## FeAlF5 [Immm], (100) surface, 5.4 Å film
PBE results
average nearest-neighbour interatomic distance: 1.824 Å
slab thickness between the outermost nuclei: 4.253 Å
shortest interatomic distance: 1.733 Å

## ZrSSe [P3m1], ultrathin sheet, 5 monolayers
PBE+D3(BJ) results
average nearest-neighbour interatomic distance: 2.596 Å
thickness between the outermost atoms: 26.63 Å
average layer spacing d_avg: 5.893 Å

## FeSb2, (010) film, about 13 Å thick, with As for the outermost Sb
PBE results
average nearest-neighbour interatomic distance: 2.469 Å
thickness between the outermost atoms: 10.91 Å
minimum distance d_min from a substitution site to any atom in the rest of the slab: 2.307 Å

## KO3Cl, (010) slab, thickness ≈ 8 Å, Se substituted for the outermost O
PBEsol results
average nearest-neighbour interatomic distance: 1.822 Å
thickness between the outermost atoms: 8.954 Å
minimum distance d_min from a substitution site to any atom in the rest of the slab: 2.179 Å

## Zr3CN2 [Immm], (0 1 0) surface, film 6.9 angstroms in thickness
PBE results
average nearest-neighbour interatomic distance: 2.250 Å
slab thickness between the outermost nuclei: 4.709 Å
shortest interatomic distance: 2.192 Å

## cubic SrSi2, (0 0 1) surface, film 4.9 angstroms in thickness
r2SCAN results
average nearest-neighbour interatomic distance: 2.609 Å
slab thickness between the outermost nuclei: 3.500 Å
shortest interatomic distance: 2.322 Å

## Co3Mn [Pm-3m], (1 1 1) surface, film 3.9 angstroms in thickness
PBEsol results
remark: doubtful
average nearest-neighbour interatomic distance: 2.291 Å
slab thickness between the outermost nuclei: 1.893 Å
shortest interatomic distance: 2.291 Å

## MgAg2 [Immm], (001) surface, 17.7 Å film
LDA results
average nearest-neighbour interatomic distance: 2.792 Å
slab thickness between the outermost nuclei: 15.80 Å
shortest interatomic distance: 2.763 Å

## wurtzite InAs, (10-10) surface, film 3.7 angstroms in thickness
PBEsol results
average nearest-neighbour interatomic distance: 2.598 Å
slab thickness between the outermost nuclei: 2.022 Å
shortest interatomic distance: 2.598 Å

## Sc2Al, (11-20) slab, thickness ≈ 7 Å, Ca substituted for the outermost Sc
PBE results
average nearest-neighbour interatomic distance: 2.902 Å
thickness between the outermost atoms: 6.060 Å
minimum distance d_min from a substitution site to any atom in the rest of the slab: 3.029 Å

## hexagonal ZnSe, (10-10) surface, film 13.8 angstroms in thickness
r2SCAN results
average nearest-neighbour interatomic distance: 2.410 Å
slab thickness between the outermost nuclei: 11.92 Å
shortest interatomic distance: 2.326 Å

## TiO2(B), (0 0 1) surface, film 6.3 angstroms in thickness
PBEsol results
average nearest-neighbour interatomic distance: 1.857 Å
slab thickness between the outermost nuclei: 4.615 Å
shortest interatomic distance: 1.794 Å